Computed values

| Crystal | Symmetry | System | Method | Result |
|---|---|---|---|---|
| A15 Ta3Au | Pm-3n | Nb substituting for Au, 12.5% Nb | PBEsol | mean density of states in a window of roughly ±0.4 eV centred on EF 1.010 states/eV per atom |
| intermetallic Mg4Rh3Ni | R-3m, no. 166 | Zn atom occupying a Mg lattice site (next to 3 Ni and 5 Rh), 1 in 16 | r2SCAN | mean density of states in a window of roughly ±0.4 eV centred on EF 0.511 states/eV per atom |
| intermetallic PdAu2Ag5 | Pbam, no. 55 | - | r2SCAN | mean density of states in a window of roughly ±0.4 eV centred on EF 0.277 states/eV per atom |
| intermetallic Mg7In2Ga2 | C2/m, no. 12 | Tl atom occupying an In lattice site, 1 in 6 | HSE06 | mean density of states in a window of roughly ±0.4 eV centred on EF 0.310 states/eV per atom |
| intermetallic NbMo7 | P4/mmm, no. 123 | vanadium atom occupying a Nb lattice site, 1 in 4 | r²SCAN+SOC | mean density of states in a window of roughly ±0.4 eV centred on EF 0.509 states/eV per atom |
| Y3Ag2Si4 | C2/m | neutral Ag vacancy, 27-atom cell | r²SCAN+SOC | mean density of states in a window of roughly ±0.4 eV centred on EF 0.342 states/eV per atom |
| MgY3Rh8 | Cm | neutral Rh vacancy (site 1 of 4), 36-atom cell | HSEsol | mean density of states in a window of roughly ±0.4 eV centred on EF 0.550 states/eV per atom |
| TaVPt6 | P4/mmm | - | mTASK | mean density of states in a window of roughly ±0.4 eV centred on EF 0.506 states/eV per atom; spin polarization near EF 65.80 %; maximum site-projected spin moment 2.383 Bohr magnetons |